Simulation summary

Calculations on a tin-on-bismuth substitution in rhombohedral Cs2Rb2HgBi2 in R-3m (1 in every 8 substituted) with DD-r2SCANH (remark: doubtful) yield a calculated widest gap near the Fermi level of 1.073 eV and a calculated gap between filled and empty levels of 1.073 eV.
Calculations on S substituting for Cl in RhTe6Cl3 in R-3c (1 in 12) with rVV10 yield a calculated widest gap near the Fermi level of 0.671 eV and a calculated gap between filled and empty levels of 0.000 eV.
With HSE06 hybrid DFT, we obtain for a neutral Sb interstitial in B4P3Sb in Amm2 (64-atom cell) (remark: doubtful: a label or description may not fit the structure that was computed) a calculated widest gap near the Fermi level of 0.602 eV.
With r2SCAN meta-GGA, we obtain for a neutral Ga-on-Li antisite (site 2 of 2) in Li3AlGa2O6 in C2/m (36-atom cell) a calculated widest gap near the Fermi level of 3.488 eV and a calculated gap between filled and empty levels of 1.869 eV.
Calculations on Mo substituting for Ge in half-Heusler TiPtGe in F-43m (12.5% Mo) with r2SCAN+D3(BJ)-ATM yield a calculated widest gap near the Fermi level of 0.561 eV and a calculated gap between filled and empty levels of 0.561 eV.
With HSE06 hybrid DFT, we obtain for a phosphorus-on-antimony substitution (site 2 of 7) in trigonal Al8AsSb7 in P3m1 (1 in every 21 substituted) a calculated widest gap near the Fermi level of 0.998 eV and a calculated gap between filled and empty levels of 0.998 eV.
Calculations on a scandium-on-titanium substitution in a sheet of TiCl2 (1 in every 12 substituted) with DFT-LDA yield a calculated widest gap near the Fermi level of 0.918 eV and a calculated gap between filled and empty levels of 0.000 eV.
With HLE17, we obtain for neutral tellurium on the antimony site in monoclinic Na2AcSbTe4 in P2/m (32-site supercell) a calculated widest gap near the Fermi level of 0.825 eV and a calculated gap between filled and empty levels of 0.000 eV.
Calculations on a chromium-on-iron substitution in monoclinic H4FeO2Br2 in C2/m (1 in every 5 substituted) with M06-SX (remark: doubtful) yield a calculated widest gap near the Fermi level of 3.891 eV.
Calculations on an arsenic-on-sulfur substitution (next to 3 Sn) in monoclinic ZrSn3S4Se4 in C2/m (1 in every 8 substituted) with r2SCAN meta-GGA yield a calculated widest gap near the Fermi level of 0.284 eV and a calculated gap between filled and empty levels of 0.000 eV.
Calculations on monoclinic Sn3GeS4Se4 in P2/m with r2SCAN+rVV10 yield a calculated widest gap near the Fermi level of 0.771 eV and a calculated gap between filled and empty levels of 0.771 eV.
With CAM-B3LYP+SOC, we obtain for monoclinic InGa5AlSb7 in Cm (closely spaced impurity pair) a calculated widest gap near the Fermi level of 2.732 eV and a calculated gap between filled and empty levels of 2.732 eV.
Calculations on Al substituting for Ga in Sr3Ga3Ge2NbO14 in P321 (1 in 6) with HSE06 hybrid DFT yield a calculated widest gap near the Fermi level of 5.246 eV and a calculated gap between filled and empty levels of 5.246 eV.
With HSE06 hybrid DFT, we obtain for YSc3C2S2 in P3m1 a calculated widest gap near the Fermi level of 0.488 eV and a calculated gap between filled and empty levels of 0.488 eV.
With DFT (PBEsol), we obtain for a selenium-on-sulfur substitution (site 1 of 4) in orthorhombic Bi3InS6 in Cmc21 (1 in every 24 substituted) a calculated widest gap near the Fermi level of 1.345 eV and a calculated gap between filled and empty levels of 1.345 eV.
Calculations on neutral sulfur on the selenium site in monoclinic Ba2Cu2SSe2 in C2/m (28-site supercell) with r2SCAN meta-GGA yield a calculated widest gap near the Fermi level of 1.288 eV and a calculated gap between filled and empty levels of 1.288 eV.
With r2SCAN+D3(BJ), we obtain for a hafnium-on-vanadium substitution in dreyerite (BiVO4) (Hf doping level: 25%) a calculated widest gap near the Fermi level of 2.340 eV and a calculated gap between filled and empty levels of 0.000 eV.
With HSE12s, we obtain for W substituting for Zn in LiNbO3-type ZnSnO3 in R3c (1 in 8) (remark: doubtful: the moment doesn't fit the electron count, so bands are partly filled on this k-mesh) a calculated widest gap near the Fermi level of 3.217 eV, a calculated gap between filled and empty levels of 0.000 eV, a net spin moment of the cell of 3 μB and a largest spin moment on one atom of 1.695 μB. In the lab, undoped ZnSnO3 (R3c) shows a band gap of 3.4 eV.
Calculations on a neutral Al vacancy (site 3 of 3) in Ga4Al3P3As4 in Imm2 (28-atom cell) with HSE06 hybrid DFT yield a calculated widest gap near the Fermi level of 1.431 eV and a calculated gap between filled and empty levels of 0.000 eV.
Calculations on rhombohedral La3SeO3 in R-3 with r2SCAN meta-GGA (remark: doubtful: a missing or small moment may come from starting with too little spin, or none) yield a calculated widest gap near the Fermi level of 2.531 eV and a calculated gap between filled and empty levels of 0.295 eV.
With TM, we obtain for Sc substituting for Pb in NaAuPbTe2 in P-1 (1 in 6) a calculated widest gap near the Fermi level of 0.964 eV and a calculated gap between filled and empty levels of 0.000 eV.
With HSE06 hybrid DFT, we obtain for a lead-on-silver substitution (4-fold site) in triclinic Ag3PO4 in P-1 (1 in every 12 substituted) a calculated widest gap near the Fermi level of 0.982 eV and a calculated gap between filled and empty levels of 0.000 eV.
With r2SCAN+rVV10, we obtain for a neutral Li interstitial in CoMnO3 in R-3 (40-atom cell) a calculated widest gap near the Fermi level of 0.464 eV and a calculated gap between filled and empty levels of 0.000 eV.
Calculations on Cd2Zn2S3Se in R3m with HISS yield a calculated widest gap near the Fermi level of 2.634 eV and a calculated gap between filled and empty levels of 2.634 eV.